First-principles data

1. hexagonal Hf<sub>2</sub>Mo<sub>3</sub>Si (P6<sub>3</sub>/mmc), Zr on the Hf site, 25% Zr: r2SCAN+D3(BJ) DOS near E<sub>F</sub> (about ±0.4 eV) 0.670 states/eV per atom
2. orthorhombic VNbO<sub>4</sub> (Pbcn), (010) facet, 5.7 Å film: hybrid DFT (HSE06) (remark: doubtful: it includes the strain energy of another functional's geometry) specific surface energy 0.77 J/m²
3. BaMg4In8 (C2/m), neutral N interstitial, 26-atom cell: GAM DOS near E<sub>F</sub> (about ±0.4 eV) 0.407 states/eV per atom
4. ScPtAgZn, (110) film, about 9 Å thick, with Au for the outermost Ag: DFT (LDA) (remark: doubtful) DOS near E<sub>F</sub> (about ±0.2 eV) 0.481 states/eV per atom
5. rhombohedral Co<sub>3</sub>GaAl<sub>3</sub> (R-3m), neutral Al-on-Ga antisite, 28-atom cell: DFT-PBEsol average outward relaxation of the first-neighbor shell around the defect 0.006 Å, largest displacement magnitude among host-lattice atoms 0.016 Å
6. rhombohedral KNa<sub>2</sub>LaI<sub>6</sub> (R3): MACE-MPA-0 (machine-learned potential) formation energy per atom -1.57 eV atom⁻¹
7. trigonal ordered Zr<sub>0.5</sub>Ti<sub>0.5</sub>Se<sub>1.5</sub>Te<sub>0.5</sub> (P3m1): DFT (LDA) (remark: doubtful) DOS near E<sub>F</sub> (about ±0.4 eV) 0.323 states/eV per atom
8. hexagonal diamond elemental silicon, Mn at a substitutional site, 1 in 72: DFT (r2SCAN) total magnetization of the cell 3.001 Bohr magnetons, largest atomic spin magnetic moment 3.505 Bohr magnetons
9. In5Te2Se2S (R3m), P substituting for S, 1 in 4: r2SCAN+D4+SOC DOS near E<sub>F</sub> (about ±0.4 eV) 0.378 states/eV per atom
10. wolframite-type magnesium molybdate (P2/c), (001) facet, 9.8 Å film: TM ionisation energy 7.90 eV
11. In3Al3As4Sb2 (Cm), neutral As vacancy (site 4 of 4), 36-atom cell, from the pure elements: AM05 (remark: doubtful: it includes the strain energy of another functional's geometry) formation energy 2.46 eV
12. Hf2Ta5MoC6 (P1): MS-B86bl DOS near E<sub>F</sub> (about ±0.4 eV) 0.284 states/eV per atom
13. ZrCo2Al (Fm-3m), Ge substituting for Al, 1 in 8: PBEsol+DMFT maximum long-time d-shell magnetic moment in the paramagnetic phase 0.438 Bohr magnetons, highest instantaneous on-site magnetic moment of the d electrons 1.445 Bohr magnetons
14. monoclinic Ca<sub>3</sub>Ni<sub>7</sub>Zn<sub>2</sub> (C2/m): optPBE-vdW DOS near E<sub>F</sub> (about ±0.4 eV) 0.744 states/eV per atom
15. SrMg5 (P6/mmm), neutral H interstitial, 72-atom cell, Mg-rich: MACE-MPA-0 (machine-learned potential) formation energy -0.32 eV
16. monoclinic ordered HfNbS<sub>3.5</sub>Te<sub>0.5</sub> (Cm), N on the S site (site 2 of 7), 1 in 14: rVV10 ΔE<sub>sub</sub> 0.64 eV
17. tetragonal NaPoSe<sub>2</sub> (I4<sub>1</sub>/amd), (101) facet, 5.3 Å film: EV93 (remark: doubtful) work function 4.01 eV
18. rhombohedral Ba<sub>2</sub>Pt (R-3m), (11-20) facet, 6.8 Å film: r2SCAN+SOC work function 2.29 eV
19. Hf3TaFe4 (P4/mmm), neutral Hf vacancy (site 2 of 2), 32-atom cell: PBEsol+DMFT maximum long-time d-shell magnetic moment in the paramagnetic phase 0.466 Bohr magnetons, highest instantaneous on-site magnetic moment of the d electrons 1.774 Bohr magnetons
20. Mn3C2 (R-3c), (0001) surface, 6.6 Å film: DFT-PBEsol DOS near E<sub>F</sub> (about ±0.2 eV) 1.006 states/eV per atom, spin polarisation in the vicinity of the Fermi level -23.70 %, largest atomic spin magnetic moment 2.045 Bohr magnetons
21. triclinic VSb<sub>2</sub>Se<sub>4</sub> (P-1), Mo on the vanadium site (site 1 of 2), 1 in 4: MACE-MPA-0 (machine-learned potential) (remark: doubtful: it includes the strain energy of another functional's geometry) ΔE<sub>sub</sub> 1.39 eV
22. Ca5Ga3 (Fmmm): r2SCAN+SOC (remark: doubtful: the average over energy may be far from the value at the Fermi level itself, and can even change the other way) DOS near E<sub>F</sub> (about ±0.4 eV) 0.742 states/eV per atom
23. Ti2In5 (P4/mbm), Ag substituting for Ti, 1 in 8: DFT-PBEsol DOS near E<sub>F</sub> (about ±0.4 eV) 0.662 states/eV per atom
24. RhPtSi (F-43m), Ir substituting for Pt, 1 in 8: PET-OMat-S (machine-learned potential) ΔE<sub>sub</sub> 0.56 eV
25. MgBrAt (C2/m), Al substituting for Mg, 1 in 12: r2SCAN+D4 total magnetization of the cell 1 Bohr magnetons, largest atomic spin magnetic moment 0.271 Bohr magnetons
26. rhombohedral Co<sub>2</sub>PtNi<sub>3</sub> (R-3m), (0001) facet, 6.2 Å film: DFT-PBEsol specific surface energy 1.90 J/m²
27. tetragonal ordered Hg<sub>0.5</sub>Zn<sub>0.5</sub>S (I-42d), Li on the Zn site, 1 in 8: MACE-MPA-0 (machine-learned potential) ΔE<sub>sub</sub> -0.25 eV
28. hexagonal Ta<sub>5</sub>Nb<sub>2</sub>N<sub>7</sub> (P-6m2): WC calculated energy of the lowest unoccupied state relative to the highest occupied state 0.000 eV
29. rhombohedral HfTa<sub>2</sub>NbC<sub>4</sub> (R3m): HSE03 DOS near E<sub>F</sub> (about ±0.4 eV) 0.260 states/eV per atom
30. SrPdRhGe2 (P4/nmm), neutral Rh vacancy, 30-atom cell, from the pure elements: r2SCAN+D3(BJ)-ATM formation energy 2.25 eV
31. monoclinic MoPdSe<sub>4</sub> (P2<sub>1</sub>/c): revTPSS (remark: doubtful: it includes the strain energy of another functional's geometry) formation energy referenced to the Pa-3 phases of PdSe<sub>2</sub> and MoSe<sub>2</sub> -67.04 meV per atom
32. Ti3B2 (P4/mbm), neutral B vacancy, 30-atom cell: HSEsol DOS near E<sub>F</sub> (about ±0.4 eV) 0.768 states/eV per atom